r²SCAN+rVV10//rev-vdW-DF2 gives the dissociation of adsorbed AlH3(N(CH3)3) into adsorbed AlH3 and adsorbed N(CH3)3 on Al-terminated Al3Ti(110) (remark: the same calculation in rev-vdW-DF2 missed its lab check) an activation barrier relative to the adsorbed reactant of 0.70 eV and an energy of the activated complex relative to the reactant in the gas phase of -0.98 eV.
RPBE//rev-vdW-DF2 predicts that the reaction Ru(tmm)(CO)3* → Ru(CH2C(CH)CH2)(CO)3* + H* on Ru(0001) (tmm: trimethylenemethane) has an activation barrier relative to the adsorbed reactant of 0.59 eV and an energy of the activated complex relative to the reactant in the gas phase of -0.48 eV.
optB88-vdW//rev-vdW-DF2 gives the reaction cyclo[C(CH2CH3)CH2CH2CHCH]* → EtCpH* + H* on Al-terminated RuAl(100) (EtCpH: 1-ethylcyclopentadiene) (remark: the same calculation in rev-vdW-DF2 missed its lab check) an activation barrier relative to the adsorbed reactant of 1.31 eV.
r²SCAN+rVV10//rev-vdW-DF2 gives COH(ads) → OH(ads) + C(ads) on mixed-terminated (Al/Co) CoAl(110) (remark: the same calculation in rev-vdW-DF2 missed its lab check; the slab's lower magnetic state isn't used) an activation barrier relative to the adsorbed reactant of 1.10 eV.
r²SCAN+rVV10//rev-vdW-DF2 predicts that the reaction MoF2* → MoF* + F* on Mo(110) precovered with 3.6 F per nm² (1.12 nm² cell) (remark: the same calculation in rev-vdW-DF2 missed its lab check on clean surfaces' barriers) has an activation barrier relative to the adsorbed reactant of 1.00 eV, a reverse activation barrier from the separately adsorbed products of 0.74 eV and a transition-state energy relative to that on the clean surface, both referenced to the gas phase of -0.06 eV.
RPBE//rev-vdW-DF2 predicts that the surface reaction CH3C(CH3)OH_ads → CH3C(CH2)OH_ads + H_ads on single-crystal Ir(111) has an activation barrier relative to the adsorbed reactant of 0.58 eV.
r²SCAN+rVV10//rev-vdW-DF2 gives the surface reaction Mo(PF3)3_ads → Mo(PF3)2_ads + PF3_ads on tetragonal MoSi2(112), Si termination (remark: the same calculation in rev-vdW-DF2 missed its lab check) an activation barrier relative to the adsorbed reactant of 1.10 eV.
r²SCAN+rVV10//rev-vdW-DF2 predicts that the CFCO* fragmentation step giving CF* + CO* on an Rh(211) slab (remark: the same calculation in rev-vdW-DF2 missed its lab check; the slab's lower magnetic state isn't used) has an activation barrier relative to the adsorbed reactant of 0.78 eV.